Calculations on InAl2NP2 in Imm2, No. 44 with DFT-LDA yield a computed largest energy gap near the Fermi level of 0.795 eV and a computed ε(lowest unoccupied) − ε(highest occupied) of 0.795 eV.
Calculations on the (11-20) surface of GaAl3N3As in P3m1 (6.5 Å film) with HSE03+SOC yield a computed band gap E_g of 1.40 eV.
With TM, we obtain for the (11-20) facet of BaCuSi in P-6m2, No. 187 (t_film = 10.3 Å) a work function φ of 2.81 eV.
With DFT-LDA, we obtain for La3CoAl3Sn2 in P-62m a computed band gap E_g of 0.00 eV.
With HSE06 hybrid DFT, we obtain for the (11-20) surface of Pb2TaRuO6 in R-3 (5.6 Å film) a magnetization M of 0.10 μ_B/atom.
Calculations on C2N2H5Cl in Cmc21, No. 36 with HSE06+D3 (remark: doubtful) yield an average electron effective mass of 2.85 m₀.
With DFT-LDA, we obtain for Ag2Cu4AsPS8 in Pm (remark: doubtful: it includes the strain energy of another functional's geometry) an alloy formation enthalpy from the Pmn21 parent compounds AgCu2PS4 and AgCu2AsS4 of 2.110 meV atom⁻¹.
With r2SCAN meta-GGA, we obtain for Ra(Cd) (q = 0) in RaCdSbF in P4/nmm, No. 129 (32-atom supercell, referenced to the pure elements) (remark: doubtful) a formation enthalpy of 0.94 eV.